compound  method  remark  adsorption energy (negative if bound) [eV]
CH4 adsorbed on the Cu(111) surface  r2SCAN+rVV10//rev-vdW-DF2  the same calculation in rev-vdW-DF2 missed its lab check  -0.16